Formula  Space group  Method  Remark  Energy of mixing from TaNbC2 and VNbC2 in the C2/m structure [meV/atom]
TaV2Nb3C6  C2/m  DFT (r2SCAN)  doubtful: it includes the strain energy of another functional's geometry  6.289